Task: estimate the DD-PBE0 on HSE06 geometries result for La replacing Hf (La_{Hf}) in ordered Hf0.5Zr0.5O2 (Pc) (polar orthorhombic phase, Hf and Zr in alternate (001) planes, charge +2, spin 3/2, about C1 symmetry, nucleus: O with 2 Hf at 2.14 to 2.19 Å, 1 O at 2.29 Å and 1 Zr at 2.31 Å, with the most spin) (remark: a lower, rearranged state exists; the defect's images may have set the spin's place).
Answer: ¹⁷O A_iso -17.9 MHz, oxygen-17 anisotropic hyperfine constant b, defined by A∥ = a + 2b -30.9 MHz, ¹⁷O NQCC -9.00 MHz and Voronoi spin population of the atom 0.603 electrons

Task: estimate the hybrid DFT (HSE06) result for C on Al's site next to a vacancy of Al in α-Al2O3 (R-3c) (charge 0, spin 1, about C1 symmetry, nucleus: O with 3 Al at 1.87 to 1.99 Å, with the most spin) (remark: the ground state is unsure).
Answer: ¹⁷O A_iso -26.3 MHz, oxygen-17 anisotropic hyperfine constant b, defined by A∥ = a + 2b -61.1 MHz, ¹⁷O NQCC -12.7 MHz, EFG asymmetry (V_xx − V_yy)/V_zz 0.22, Voronoi spin population of the atom 0.787 electrons and s-orbital spin population in the atom's PAW sphere 0.012 electrons

Q: What does DD-PBE0 on HSE06 geometries give for antisite Zn on the Ga sublattice (Zn_{Ga}) in InGaZnO4 (P2/m) (Ga and Zn ordered in rows, charge 0, spin 1/2, about Cs symmetry, nucleus: O with 3 Zn at 1.98 to 1.99 Å and 1 Ga at 2.00 Å, 2.62 Å from the atom with the most spin)?
A: The ¹⁷O A_iso is -10.8 MHz, the oxygen-17 anisotropic hyperfine constant b, defined by A∥ = a + 2b is -14.5 MHz, the ¹⁷O NQCC is -2.03 MHz and the Voronoi spin population of the atom is 0.082 electrons.

Task: estimate the r2SCAN on HSE06 geometries result for the Sn-C pair (Sn_{Si}–C_{O}) in α-quartz SiO2 (P3_221) (charge -1, spin 1/2, about C1 symmetry, nucleus: O with 2 Si at 1.59 to 1.62 Å, 2.76 Å from the atom with the most spin) (remark: in a test radical the isotropic part was over 25% off the all-electron value).
Answer: ¹⁷O A_iso -4.78 MHz and oxygen-17 anisotropic hyperfine constant b, defined by A∥ = a + 2b -1.50 MHz